Simulation summary

CuAu-ordered Al0.5Ga0.5As (space group P-4m2) was studied in WC (remark: doubtful: it includes the strain energy of another functional's geometry), where its energy of mixing ΔE_mix (reference states: AlAs and GaAs, both in space group F-43m) equals 4.068 meV/atom.